{"formula": "trigonal AgCuGeF6", "sg": "P-31c, No. 163", "xc": "r2SCAN", "reflectivity at 450 nm [%]": 5, "reflectivity at 550 nm [%]": 5, "reflectivity at 633 nm [%]": 5, "reflectivity at 650 nm [%]": 5}
{"formula": "MgAm2VO6", "sg": "C2/m", "xc": "r2SCAN+U", "magnitude of the Am spin magnetic moment with spin-orbit coupling [μB]": 5.29, "magnitude of the V spin magnetic moment with spin-orbit coupling [μB]": 0.84, "total spin magnetization with SOC [μB per formula unit]": 12.69}